Simulation summary

Crystal; Space group; Functional; Result; experiment
C7H13NO4; Pc; r²SCAN+rVV10 shifted to the HSE06 gap; "refractive index n (λ → ∞) 1.60; ion-clamped dielectric constant 2.54; n(589 nm) 1.61; zero-frequency electronic birefringence Δn(0) 0.083; refractive-index anisotropy at 589 nm 0.089; Abbe number Vd 63"; -
Zr3NiPt2ZnIn2; Amm2; r²SCAN; "free-carrier plasma frequency 3.03 eV; root-mean-square Fermi velocity 4.63 ×10⁵ m/s; product of resistivity and mean free path 27.9 ×10⁻¹⁶ Ω m²; smallest intraband plasma frequency 0.97 eV; maximum plasma frequency 5.03 eV; resistivity–mean free path product along the best axis 10.8 ×10⁻¹⁶ Ω m²"; -
Ca₂ZnSi₃; Fmmm; r²SCAN; "main component Vzz of the EFG tensor at Zn 4.13 ×10²¹ V/m²; asymmetry parameter of the electric field gradient at Zn 0.07; Zn quadrupolar coupling constant CQ (absolute value) 12.2 MHz; max. NQR freq. (Zn) 3.65 MHz"; -
Bi₆ZrO₈(PO₄)₂; C2; r²SCAN; ΔE(VB1–VB2) 0.10 eV; -
cubic double perovskite Ba₂YIrO₆; -; r²SCAN; "G 77.4 GPa; tensile modulus 199 GPa; Poisson ratio (ν) 0.28; mass per unit volume 7.42 g/cm^3; K 153 GPa; universal anisotropy factor AU 0.41"; -
Cu₆AuGe₂; Immm; r²SCAN; "interband ε2 at 0.5 eV 82; interband ε2 at 0.75 eV 67; interband ε2 at 1 eV 42; interband ε2 at 1.25 eV 35; interband ε2 at 1.5 eV 27; interband ε2 at 2 eV 19"; -
Y₁₀IrSb₅; Pmc2₁; r²SCAN+rVV10; "Sb 5p orbital occupancy per atom 3.8; Sb 5p-band center vs. EF (occupied states) -3.13 eV"; -
Y₄NiRu₂; R3̄m; r²SCAN; "energy width ΔE of the hyperbolic window 0.00 eV; ⟨ε2^inter⟩ (800–2500 nm) 42"; -
YSc2Cu4Ge2Si2; Immm; r²SCAN; ⟨ε2^inter⟩ (800–2500 nm) 19; -
pyrochlore lutetium pyrogermanate; Fd3̄m; r²SCAN; "elastic tensor component C11 421 GPa; elastic tensor component C12 128 GPa; elastic tensor component C44 121 GPa"; -
Sc5In4Al; P4/mmm; r²SCAN; Fermi-level density of states 0.53 per eV per atom; -
LiLaTe; P-6m2; r²SCAN+rVV10; Fermi-level density of states 0.090 per eV per atom; -
praseodymium arsenide; P4/mmm; r²SCAN+rVV10; E_form -1.29 eV atom⁻¹; PrAs (NaCl structure, Fm-3m): formation enthalpy -73.4 kcal/mol
Li₂BaPa₂O₇; I4/mmm; HSE06; "calculated lowest direct bandgap 5.03 eV; calculated SOC-corrected band gap 4.53 eV; calculated SOC-corrected minimum direct gap 4.53 eV"; -
La₇Ag₂Te₂; Imm2; r²SCAN; "average QTAIM charge of La 0.96 e; average QTAIM charge of Ag -1.85 e; average QTAIM charge of Te -1.52 e"; -
Na2MnNpSe4; P2/m; r²SCAN; "electron effective mass along b 2.8 m_e; electron mass 8° off the a-axis 11 m_e; electron effective mass at 8° from the normal to the ab plane 26 m_e"; -
RbSnP; P6₃mc; r²SCAN+rVV10; "Rb 4p orbital occupancy per atom 6.0; rubidium 4p band centre (filled states only, valence band top at zero) -12.23 eV; Sn 5s orbital occupancy per atom 1.6; tin 5s band centre (filled states only, valence band top at zero) -6.65 eV; Sn 5p orbital occupancy per atom 2.4; P 3p orbital occupancy per atom 3.9"; -
Li₅NAt₂; Immm; r²SCAN shifted to the HSE06 gap + SOC; "n (E ∥ a, λ = 589 nm) 2.23; refractive index along the b axis at 589 nm 2.26; c-axis refractive index at 589 nm 2.24"; -
Hf₄NiIr; I422; r²SCAN; "μ_0M_s 0.048 T; spin polarization ratio at the Fermi level -5 %"; -
Hf₂MnZn; P4/mmm; r²SCAN; E_form -0.11 eV atom⁻¹; -
molybdenum tetrachloride; P3̄1m; r²SCAN+U+rVV10 shifted to the HSE06 gap; "refractive index n (λ → ∞) 2.15; ion-clamped dielectric constant 4.62; n(589 nm) 2.26; zero-frequency electronic birefringence Δn(0) 0.028; refractive-index anisotropy at 589 nm 0.139; E_onset (direct absorption, α = 1/μm) 1.71 eV"; -
RaRuF6; R-3m; r²SCAN; "calculated lowest direct bandgap 0.66 eV; calculated SOC-corrected band gap 0.54 eV"; -
La₂Ru₂Ge; C2/c; r²SCAN; Fermi-level density of states 0.35 per eV per atom; -
Hf₂B₃; Cmcm; r²SCAN; "interband ε2 at 3 eV 15; interband ε2 at 5 eV 9.2"; -